{"compound": "monoclinic Zr4CuPd3Al4 intermetallic", "space_group": "P2/m, no. 10", "method": "EAM (force field)", "isotropic aggregate VS [km/s]": 2.329, "Debye temperature from elastic wave velocities [K]": 299.9}
{"compound": "monoclinic In3AlP3Sb", "space_group": "Cm, no. 8", "method": "PET-OMat-S+D3(BJ) (machine-learned potential)", "ΔEf [eV atom⁻¹]": -0.2}
{"compound": "orthorhombic ScSbO4", "space_group": "Cmmm, no. 65", "method": "DFT-r2SCAN", "directional harmonic mean hole mass ⟨1/mh*⟩⁻¹ [m_e]": 1.688}
{"compound": "orthorhombic cadmium lead telluride Cd3PbTe4", "space_group": "Pmm2, no. 25", "method": "DFT-HSE06", "volumetric mass density [g/cm³]": 5.715, "average nearest-neighbor distance [Å]": 2.880, "lattice constant a [Å]": 4.688, "unit cell dimension b [Å]": 9.670, "c-axis lattice parameter [Å]": 6.761, "⟨dNN⟩ (Pb site, 4-fold coordination) [Å]": 3.134}
{"compound": "trigonal molybdenum mercury indium fluoride MoHgInF6", "space_group": "P312, no. 149", "method": "HISS", "volume [Å³/atom]": 23}
{"compound": "B2S3", "space_group": "Cmc21", "method": "DFT-PBEsol", "bulk modulus B0 [GPa]": 77}
{"compound": "orthorhombic Ag2ZnGeS2Te2", "space_group": "Fmm2, no. 42", "method": "DFT-HSE06", "remark": "doubtful: the gap is so narrow that the bands may be inverted", "directional harmonic mean hole mass ⟨1/mh*⟩⁻¹ [m_e]": 0.463}
{"compound": "trigonal magnesium zinc fluoride MgZn2F6", "space_group": "P-31m, no. 162", "system": "at a pressure of 4 GPa", "method": "DFT-r2SCAN", "lattice constant a [Å]": 5.054, "c-axis lattice parameter [Å]": 4.353, "volumetric mass density [g/cm³]": 4.640, "average nearest-neighbor distance [Å]": 1.993, "shortest F nearest-neighbour distance [Å]": 1.988, "distance from fluorine to the furthest atom in its first coordination sphere [Å]": 2.012}